SOGGA gives Cs<sub>2</sub>K<sub>2</sub>ZnBi<sub>2</sub> [R-3m] a lowest optical phonon at the zone centre (negative if imaginary) of 19.49 cm⁻¹.